gas-phase dissociative electron attachment e⁻ + MoO2Cl2(NMe3) → MoO2Cl(NMe3)⁻ + Cl
functional: PBE0-D3(BJ)//ωB97X-D3(BJ)
remark: not checked against measurements; a ground state's spin is unsure
thermochemical threshold at 0 K: 2.39 eV

gas-phase dissociative electron attachment e⁻ + iPrCpH → C7H9⁻ (SMILES C[CH]C1=CC=CC1) + CH3, parent molecule: 1-isopropylcyclopentadiene
functional: PBE0-D3(BJ)//ωB97X-D3(BJ)
remark: not checked against measurements
thermochemical threshold at 0 K: 2.28 eV

ZnInGaO4 (R3m), vanadium (V, which isn't a vacancy) on In's site
functional: DD-RSH-CAM
remark: this method missed its lab check on levels
zero-phonon transition energy for hole capture by the q = 0 defect: 2.40 eV
Franck–Condon shift for hole capture at charge 0: 1.19 eV
⟨ħω⟩ (h⁺ capture, initial q = 0): 66 meV
lower bound to the Huang-Rhys S factor for hole capture at a centre in charge state 0: 18.1
classical barrier for nonradiative hole capture in charge state 0: 0.31 eV
PL band maximum ħω_max for radiative capture of a VBM hole in charge state 0: 1.21 eV

clean Mo(110), reaction HfCl4 → HfCl3* + Cl* at a full inhibitor layer of acetic acid (bound by AcOH → C2H3O* + O* + ½ H2; 3.9 per nm²), less one molecule per cell,, 1.54 nm² periodic slab model
functional: optB88-vdW//r2SCAN+rVV10
remark: not checked against measurements; from a constrained structure, not a true saddle
saddle-point energy relative to the isolated reactants: -2.44 eV
shift of the transition-state energy by the inhibitor, inhibited less uninhibited surface, each at its best site: 0.32 eV

gas-phase reaction HCl + Si(OH)(OSiH3)3 → H2O + SiCl(OSiH3)3, second reactant: a molecular model of a lone silanol; surface modeled: silica
functional: CCSD(T)//ωB97X-D3(BJ)
remark: not checked against measurements
ΔH‡(298 K) relative to separated reactants on the singlet surface: 89.6 kJ mol⁻¹

α-quartz SiO2(0001) with 9.7 geminal silanols per nm², etch step (*O)SiCl3 + HF(g) → *OH + SiCl3F(g) (HF breaking the last Si-O back bond; once the site has reacted with 1 HCl), 1.44 nm² cell
functional: rev-vdW-DF2//r2SCAN+rVV10
remark: not checked against measurements
E_ads of the reactant (negative if bound): -0.42 eV
E(separated products) − E(separated reactants): -0.54 eV
energy change on forming the adsorbed products from the separated reactants: -0.96 eV
E_des of the gaseous product: 0.42 eV

a-Si3N4 surface bearing 4.3 NH2 groups and 4.3 NH groups per nm², reaction N-H* + Mo(NMe2)4 → N-Mo(NMe2)3* + HNMe2 (Mo(NMe2)4 = tetrakis(dimethylamido)molybdenum), surface cell area 1.16 nm², p = 10 Pa
functional: transition-state theory on optB88-vdW//r2SCAN+rVV10
remark: r2SCAN+rVV10 missed its lab check on sticking probabilities; its edge-sharing tetrahedra may be unusually reactive; one patch of a glass that a learned potential made; the adsorbed and transition states count from slightly different forms of the surface; the slab has a lower form
Arrhenius activation energy of the surface reaction starting from the adsorbed state at 250 °C: 0.67 eV
base-10 logarithm of the unimolecular rate constant from the adsorbed state in s⁻¹ at 250 °C: 5.5

gaseous TiBr4⁻, doublet, anion of: titanium tetrabromide
functional: ωB97X-D3(BJ)
distance from central Ti to ligand Br: 2.420 Å
Br-Ti-Br bond angle (min.): 106 deg
widest angle at titanium between two Ti–Br bonds: 112 deg

SiMe2Cl2 adsorbed on amorphous HfO2 with 6.7 OH per nm², undissociated, 0.84 molecules/nm²
functional: r2SCAN+rVV10
remark: one small patch, and a learned potential made the glass; at best metastable, as a reacted form is lower in r2SCAN+rVV10; a bond of the surface opens
energy cost of deforming the surface to its adsorbed geometry: 1.80 eV
adsorbate contribution to the deformation energy: 2.90 eV
adsorbate-slab interaction energy, excluding deformation energies: -5.69 eV
nonlocal dispersion component of E_ads: -0.52 eV

gas-phase reaction Pt(CO)3(SMe2) → Pt(CO)2(SMe2) + CO
functional: a collision-limit estimate on ωB97M-V//PBE0-D3(BJ)
remark: not checked against measurements
maximum possible log10 k∞ at 200 °C, k∞ in s⁻¹: 11.7
maximum possible log10 k∞ at 300 °C, k∞ in s⁻¹: 12.7

gaseous Ni(tmeda)(CH3O)Cl, tmeda: tetramethylethylenediamine
functional: PW6B95-D3(BJ)//ωB97X-D3(BJ)
singlet energy relative to the triplet: 27.4 kJ mol⁻¹

gas-phase dissociation Rh(EtCp)(cod) → Rh(cod) + EtCp, cod: 1,5-cyclooctadiene
functional: B2GP-PLYP-D3(BJ)//ωB97X-D3(BJ)
remark: not checked against measurements
bond dissociation energy D_0: 4.35 eV